DFT results

compound & space group & system & theory & remark & result \\
\hline
Ni3Sb4O6F6 & I-43m & (100) face, top layer a half layer of O2F2, then 2 Sb & r2SCAN+U & - & magnetization integrated within the sphere around each topmost Ni atom 1.70 Bohr magnetons \\
bixbyite In2O3 & Ia-3 & C on O's site next to interstitial H & r2SCAN & C_O–H_i(+7) may not be converged & metastable (7+/6+) transition level above the valence band 0.30 eV \\
SrAgSF & P4/nmm & (101) face, top layer Sr, then AgF & r2SCAN & - & out-of-plane displacement of outer strontium atoms (positive away from the slab centre) -0.24 Å \\
magnesium beryllium telluride MgBeTe2 & I-42d & (101) face, top layer a half layer of Te, then Be & r2SCAN+rVV10 & - & calculated Eg,surf 1.37 eV \\
monoclinic MoTe2 & - & dilute Sn solute & r2SCAN+rVV10 & it replaces Te & solution enthalpy at the solid solubility limit 0.82 eV; volume difference relative to the pure host 4.2 Å³ per solute atom \\
rubidium gadolinium sulfide RbGdS2 & R-3m & (10-11) face, top layer a half layer of Rb, then S, from the bulk band edges & HSE06 & - & conduction band minimum below the vacuum level 1.67 eV \\
barium yttrium silver selenide BaYAgSe3 & Cmcm & potassium replacing barium, under the most favorable growth conditions for the defect & r2SCAN+rVV10 with HSE06 band edges & - & ΔEf(q = 0) with the Fermi energy at the VBM 0.69 eV; ΔEf(q = -1) with the Fermi energy at the VBM 0.72 eV \\
Y6SeO12 & R-3 & calcium replacing yttrium, μi fixed by the host's decomposition phases & r2SCAN with HSE06 band edges & - & defect formation enthalpy with the Fermi energy at midgap 1.16 eV \\
Ba2InO3F & P4/nmm & magnesium replacing indium & r2SCAN with HSE06 band edges & further charges may be stable & free-to-bound emission linewidth at 300 K (electron capture in charge state 0) 0.56 eV \\
LaBN2 & P-1 & (010) face, top layer N, then N and La2B2N & r2SCAN & - & calculated Eg,surf 1.85 eV \\
strontium tantalum oxide Sr4Ta2O9 & P63/m & - & r2SCAN & - & shortest Ta–O distance 1.89 Å; shortest Sr–O distance 2.46 Å \\
indium gallium antimonide InGa3Sb4 & P-43m & (110) face, top layer Ga2Sb2, then InGaSb2, from the bulk band edges & HSE06 & - & ionization energy 4.82 eV \\